Simulation summary

crystal	symmetry	case	method	volume [Å³ per atom]
Pd2Sn3	P63/mmc	-4.5% biaxial strain in the (10-10) plane	HSE	21